ωB97M-V//ωB97X-D3(BJ) run on gaseous SiF2I2, name: difluorodiiodosilane finished: I 5p share of the extra electron's orbital in the relaxed anion = 48 %, Si 3s share of the extra electron's orbital in the relaxed anion = 28 %, Si 3p share of the extra electron's orbital in the relaxed anion = 15 %, share of the extra electron's orbital in the relaxed anion that lies outside the free atoms' occupied shells = 5 %, root-mean-square radius of the extra electron's orbital in the relaxed anion = 2.6 Å
ωB97M-V//ωB97X-D3(BJ) run on gaseous CBr2I2, name: dibromodiiodomethane finished: I 5p share of the extra electron's orbital in the relaxed anion = 48 %, C 2p share of the extra electron's orbital in the relaxed anion = 19 %, C 2s share of the extra electron's orbital in the relaxed anion = 16 %, Br 4p share of the extra electron's orbital in the relaxed anion = 12 %, root-mean-square radius of the extra electron's orbital in the relaxed anion = 2.4 Å
ωB97M-V//ωB97X-D3(BJ) run on gaseous SiI4, name: silicon tetraiodide finished: I 5p share of the extra electron's orbital in the relaxed anion = 57 %, Si 3s share of the extra electron's orbital in the relaxed anion = 29 %, Si 3p share of the extra electron's orbital in the relaxed anion = 9 %, root-mean-square radius of the extra electron's orbital in the relaxed anion = 2.8 Å
ωB97M-V//ωB97X-D3(BJ) run on gaseous ICl2, name: iodine dichloride finished: I 5p share of the extra electron's orbital in the relaxed anion = 65 %, Cl 3p share of the extra electron's orbital in the relaxed anion = 34 %, root-mean-square radius of the extra electron's orbital in the relaxed anion = 2.0 Å
ωB97M-V//ωB97X-D3(BJ) run on gaseous COI2, name: diiodooxocarbon finished: I 5p share of the extra electron's orbital in the relaxed anion = 81 %, C 2s share of the extra electron's orbital in the relaxed anion = 11 %, C 2p share of the extra electron's orbital in the relaxed anion = 4 %, root-mean-square radius of the extra electron's orbital in the relaxed anion = 2.1 Å
ωB97M-V//ωB97X-D3(BJ) run on gaseous GeBr2I2, name: dibromodiiodogermane finished: I 5p share of the extra electron's orbital in the relaxed anion = 49 %, Ge 4s share of the extra electron's orbital in the relaxed anion = 28 %, Br 4p share of the extra electron's orbital in the relaxed anion = 16 %, Ge 4p share of the extra electron's orbital in the relaxed anion = 4 %, root-mean-square radius of the extra electron's orbital in the relaxed anion = 2.8 Å
ωB97M-V//ωB97X-D3(BJ) run on gaseous SiMeI3, name: triiodo(methyl)silane finished: I 5p share of the extra electron's orbital in the relaxed anion = 49 %, Si 3s share of the extra electron's orbital in the relaxed anion = 25 %, Si 3p share of the extra electron's orbital in the relaxed anion = 19 %, root-mean-square radius of the extra electron's orbital in the relaxed anion = 2.7 Å
ωB97M-V//ωB97X-D3(BJ) run on gaseous POI2, name: diiodooxophosphorus finished: I 5p share of the extra electron's orbital in the relaxed anion = 52 %, O 2p share of the extra electron's orbital in the relaxed anion = 18 %, P 3p share of the extra electron's orbital in the relaxed anion = 15 %, P 3s share of the extra electron's orbital in the relaxed anion = 12 %, root-mean-square radius of the extra electron's orbital in the relaxed anion = 2.4 Å
ωB97M-V//ωB97X-D3(BJ) run on gaseous MnI3, name: manganese triiodide finished: I 5p share of the extra electron's orbital in the relaxed anion = 86 %, Mn 3d share of the extra electron's orbital in the relaxed anion = 13 %, root-mean-square radius of the extra electron's orbital in the relaxed anion = 2.8 Å
ωB97M-V//ωB97X-D3(BJ) run on gaseous SiI(OMe)2, name: iododimethoxosilicon finished: I 5p share of the extra electron's orbital in the relaxed anion = 34 %, Si 3p share of the extra electron's orbital in the relaxed anion = 28 %, Si 3s share of the extra electron's orbital in the relaxed anion = 23 %, O 2p share of the extra electron's orbital in the relaxed anion = 9 %, root-mean-square radius of the extra electron's orbital in the relaxed anion = 2.2 Å
ωB97M-V//ωB97X-D3(BJ) run on gaseous RuI2(CO)2, name: dicarbonyldiiodoruthenium finished: I 5p share of the extra electron's orbital in the relaxed anion = 65 %, Ru 4d share of the extra electron's orbital in the relaxed anion = 30 %, root-mean-square radius of the extra electron's orbital in the relaxed anion = 2.4 Å
ωB97M-V//ωB97X-D3(BJ) run on gaseous CHFI2, name: fluorodiiodomethane finished: I 5p share of the extra electron's orbital in the relaxed anion = 64 %, C 2p share of the extra electron's orbital in the relaxed anion = 20 %, C 2s share of the extra electron's orbital in the relaxed anion = 10 %, root-mean-square radius of the extra electron's orbital in the relaxed anion = 2.3 Å